DFT results

Sb8Se3 [R-3m] by r2SCAN+D4 => volume per atom 29 Å³ per atom
Ti4O5 [I4/m] by r2SCAN => ΔHf -2.9 eV atom⁻¹
tetragonal Al4CoFe3 [No. 123] by r2SCAN => ΔHf -0.3 eV atom⁻¹
rhombohedral In3YS6 [No. 146] by r2SCAN => ρ_calc 4.49 g/cm³, formation energy ΔEcp relative to the most competing phases 47 meV/atom, E_coh 4.03 eV atom⁻¹; vs experiment: In3YS6 (orthorhombic, Pbam): density = 4.38 g/cm³ (directly measured density)
ζ-Mn2N by PBEsol+DMFT at 600 K, paramagnetic => largest DMFT instantaneous local moment m_inst along the spin quantisation axis 3.87 μ_B, largest persistent on-site moment along one axis in the paramagnetic DMFT solution 3.70 μ_B, Eg (DMFT, paramagnetic) 0.0 eV
monoclinic BeZnGe2N4 [No. 7] by r2SCAN => net magnetic moment μ 0.0 Bohr magnetons per atom
rhombohedral SnMn2CeO6 [No. 146] by r2SCAN+U => maximum local magnetic moment 4.16 μ_B, magnetic polarization J 0.00 T, energy of the lowest non-ferromagnetic order relative to the ferromagnetic state -25 meV per magnetic atom
Fe2Cd [Fd-3m] by r2SCAN => G 44 GPa, E 118 GPa
rhombohedral AlZnPS [No. 160] by r2SCAN => ΔHf -0.7 eV atom⁻¹
chalcopyrite AlCuSe2 by AFQMC on cohesion (against r2SCAN) => ΔE_coh (AFQMC − DFT) 0.04 eV atom⁻¹
triclinic GaSe2 [No. 2] by DD-RSH-CAM with spin-orbit coupling => computed Eg^dir − Eg (DD-RSH-CAM) 0.02 eV
Y3Pd [Pnma], (110) surface by r2SCAN => surface energy per unit area 1.1 J/m^2
orthorhombic Ti3Zr2Ge4 [No. 62] by r2SCAN => compression modulus 141 GPa
trigonal AlCeSi2(10-11) slab [No. 164] by r2SCAN => surface energy per unit area 0.9 J/m^2
orthorhombic Ca4N2S [No. 63] by G₀W₀@HSE06 => min. Eg^dir (G0W0, HSE06 start) 2.46 eV, Eg^dir − Eg (HSE06+G0W0) 0.12 eV
HfTi3O8 [P2/c] by r2SCAN+U => G 89 GPa, E 236 GPa
orthorhombic NiCu2O3 [No. 59] by r2SCAN+U => G 65 GPa, E 166 GPa
orthorhombic Mn2Mo3TiB4 [No. 38] by r2SCAN => computed band gap 0.0 eV
γ-Ni2SiO4 by r2SCAN+U => lowest optical phonon frequency at Γ 169 cm-1
ε-Hf3N2 by r2SCAN => ΔHf -1.6 eV atom⁻¹
monoclinic K3HSe2O8 [No. 15] by HSE06 => computed minimum direct band gap 5.92 eV
orthorhombic W3O8 [No. 65] by r2SCAN (remark: the magnetic order is undecided) => net magnetic moment μ 0.1 Bohr magnetons per atom
tetragonal SnTiO4 [No. 113] by r2SCAN => ρ_calc 5.67 g/cm³, formation energy ΔEcp relative to the most competing phases 43 meV/atom, E_coh 5.77 eV atom⁻¹
tetragonal Pt5HoSi [No. 123] by r2SCAN+DMFT at 600 K with a fixed double counting, paramagnetic (remark: 4f levels left out; 4f moments left out) => Eg (DMFT, paramagnetic) 0.0 eV, m*/m_band (DMFT) 1.04, γ_DMFT per f.u. 3.0 mJ/(mol K²), largest DMFT instantaneous local moment m_inst along the spin quantisation axis 0.89 μ_B, largest persistent on-site moment along one axis in the paramagnetic DMFT solution 0.02 μ_B